DFT results

We ran SevenNet-0 (machine-learned potential) on WMo$_{6}$ (R$\bar{3}$) and found that its bulk modulus is 262 GPa.

We ran PET-OMat-S (machine-learned potential) on Ga$_{2}$In$_{2}$AsSb$_{3}$ (Cm) and found that its bulk modulus is 43 GPa.

We ran DFT-PBE on CdZn$_{6}$O$_{7}$ (C2/m) and found that its bulk modulus is 147 GPa.

We ran PET-MAD-S 1.6 (machine-learned potential) on Ga$_{3}$AlN$_{3}$P (Cm) and found that its bulk modulus is 154 GPa.

When K$_{4}$AgAuAs$_{2}$ (C2/m) is calculated with PET-MAD-S 1.6 (machine-learned potential), the bulk modulus is 24 GPa.

We ran PET-OMat-S (machine-learned potential) on Y$_{4}$P$_{3}$N (Pm$\bar{3}$m) and found that its bulk modulus is 90 GPa.

We ran SevenNet-0 (machine-learned potential) on Ba2HfRuO6 (P4/mmm) (remark: not the ground state) and found that its bulk modulus is 153 GPa.

We ran PET-OMat-S+D3(BJ) (machine-learned potential) on Al$_{2}$GaSe$_{2}$S (Cm) and found that its bulk modulus is 32 GPa.

We ran DFT (LDA) on Sn$_{2}$S$_{3}$Se (R$\bar{3}$m) and found that its bulk modulus is 43 GPa.

When Zr$_{4}$NiPd$_{3}$Sn$_{4}$ (P$\bar{4}$3m) is calculated with DFT-PBE, the bulk modulus is 119 GPa.

We ran DFT-PBE on NbNiAl$_{2}$ (I$\bar{4}$m2) and found that its bulk modulus is 141 GPa.

When Sc$_{6}$AlInN$_{8}$ (Pm) is calculated with PET-OMat-S+D3(BJ) (machine-learned potential), the bulk modulus is 205 GPa.